TiNbAl4 (space group F-43m), on the lattice of LuNbAl4; GGA-PBEsol; N(E) within ~0.2 eV of E_F 0.537 states/eV per atom
Ta₃As (tantalum arsenide) (space group Pm3̄n); revTPSS; N(E) within ~0.2 eV of E_F 0.429 states/eV per atom
Sn₄PbGeSi₂ (space group Cm), +3% biaxial strain in the (001) plane; HSE; N(E) within ~0.2 eV of E_F 0.045 states/eV per atom; ΔE vs. the undeformed cell 14.43 meV per atom; avg. in-plane stress (+ = tension) 2.529 GPa
CaLa₂Te₃ (calcium lanthanum telluride) (space group P3̄m1); GGA-PBEsol; N(E) within ~0.2 eV of E_F 0.523 states/eV per atom; Voigt–Reuss–Hill shear modulus 24.87 GPa; polycrystalline Young's modulus (Hill) 64.37 GPa; c11 83.07 GPa; c12 27.99 GPa; c13 44.08 GPa
Y2Co2In (space group Immm); GGA-PBEsol; N(E) within ~0.2 eV of E_F 0.783 states/eV per atom; electron spin polarization in an energy window around E_F 6.38 %; Voigt–Reuss–Hill shear modulus 38.04 GPa; polycrystalline Young's modulus (Hill) 101.1 GPa; highest spin moment of any atom 0.279 μ_B; Hill-averaged Poisson ratio 0.329
Hf₂VCN₂ (space group Cm), on the lattice of Nb2VCN2; r²SCAN; N(E) within ~0.2 eV of E_F 0.641 states/eV per atom; Drude ħω_p (rms average over x, y and z) 2.757 eV; ρ_0λ averaged over transport directions 13.70 10⁻¹⁶ Ω m²
Si₅C₃ (space group R3m), +2% uniaxial strain along [0001], other dimensions held; HSE12s; N(E) within ~0.2 eV of E_F 0.156 states/eV per atom
TiNbGeC (space group P-6m2); DFT-LDA; N(E) within ~0.2 eV of E_F 0.559 states/eV per atom
Al4N3P (space group P3m1), at 9 GPa; r²SCAN; N(E) within ~0.2 eV of E_F 0.037 states/eV per atom
intermetallic TiCu₄Al₃ (space group I4/mmm); r2SCAN-L; N(E) within ~0.2 eV of E_F 0.547 states/eV per atom
intermetallic Sr₂PtCu (space group R3m); r²SCAN; N(E) within ~0.2 eV of E_F 0.691 states/eV per atom; average Fermi velocity 4.445 10⁵ m/s; Voigt–Reuss–Hill shear modulus 11.16 GPa; polycrystalline Young's modulus (Hill) 29.47 GPa; c11 71.83 GPa; c12 33.39 GPa
TiNi5 (space group Cmmm); vdW-DF-C09; N(E) within ~0.2 eV of E_F 1.047 states/eV per atom
Ta₂WCO₂ (space group Amm2); OFR2; N(E) within ~0.2 eV of E_F 0.519 states/eV per atom
PtNiSi (platinum nickel silicide) (space group P4/nmm); GGA-PBEsol; N(E) within ~0.2 eV of E_F 0.113 states/eV per atom; Voigt–Reuss–Hill shear modulus 75.19 GPa; polycrystalline Young's modulus (Hill) 203.8 GPa; c11 301.2 GPa; c12 200.3 GPa; c13 180.3 GPa
Sc6SiGeC2 (space group Fm-3m); HSE; N(E) within ~0.2 eV of E_F 0.385 states/eV per atom
intermetallic ZrAgGa₅ (space group P4/mmm); r²SCAN; N(E) within ~0.2 eV of E_F 0.354 states/eV per atom
TaTi2N3 (space group R32); HSE; N(E) within ~0.2 eV of E_F 0.582 states/eV per atom
ScAgGa (space group P-6m2); BLYP; N(E) within ~0.2 eV of E_F 0.801 states/eV per atom; average Fermi velocity 3.928 10⁵ m/s
intermetallic PdInNiSn₂ (space group P3m1), on the lattice of PdAuNiSn2; GGA-PBEsol; N(E) within ~0.2 eV of E_F 0.501 states/eV per atom
intermetallic VMo (space group Cmm2), on the lattice of NbMo; MS2; N(E) within ~0.2 eV of E_F 1.149 states/eV per atom
Zn₃Si (zinc silicide) (space group P6₃/mmc); r2SCAN+SOC; N(E) within ~0.2 eV of E_F 0.351 states/eV per atom
intermetallic ZrPtCoZn (space group I4̄m2); HSE; N(E) within ~0.2 eV of E_F 0.284 states/eV per atom; electron spin polarization in an energy window around E_F 87.39 %; Voigt–Reuss–Hill shear modulus 54.63 GPa; polycrystalline Young's modulus (Hill) 146.4 GPa; highest spin moment of any atom 1.718 μ_B; Hill-averaged Poisson ratio 0.340
Sb₄AlN₅ (space group R3m), on the lattice of In4AlN5; GGA-PBEsol; N(E) within ~0.2 eV of E_F 0.326 states/eV per atom
Sc₂Si (scandium silicide) (space group P6̄2m); r²SCAN; N(E) within ~0.2 eV of E_F 1.121 states/eV per atom
La₂SbO₂ (space group I4/mmm); MS1; N(E) within ~0.2 eV of E_F 0.165 states/eV per atom
YPt₂Ge₂ (yttrium platinum germanide) (space group I4/mmm); LDA (VWN); N(E) within ~0.2 eV of E_F 0.535 states/eV per atom
ordered W₀.₂₅Mo₀.₇₅ (space group P4/nmm); GGA-PBEsol (remark: doubtful); N(E) within ~0.2 eV of E_F 0.523 states/eV per atom
ZrPt₂Se₆ (zirconium platinum selenide) (space group P3̄m1); rev-vdW-DF2; N(E) within ~0.2 eV of E_F 0.130 states/eV per atom
Hf2Pt2ZnHg (space group C2/m), +0.8% biaxial strain in the (001) plane; r²SCAN; N(E) within ~0.2 eV of E_F 0.347 states/eV per atom; ΔE vs. the undeformed cell 1.642 meV per atom; avg. in-plane stress (+ = tension) 1.888 GPa
intermetallic Mg₂CoSn (space group P6₃/mmc), -2% uniaxial strain along [11-20]; GGA-PBEsol; N(E) within ~0.2 eV of E_F 0.549 states/eV per atom; ΔE vs. the undeformed cell 2.554 meV per atom; uniaxial stress (+ tensile, − compressive) -2.328 GPa
intermetallic Ta₃Rh₅ (space group Cmmm), +0.8% biaxial strain in the (001) plane; LAK; N(E) within ~0.2 eV of E_F 0.633 states/eV per atom
Zr₂RuSi₂ (zirconium ruthenium silicide) (space group Immm); TM; N(E) within ~0.2 eV of E_F 0.555 states/eV per atom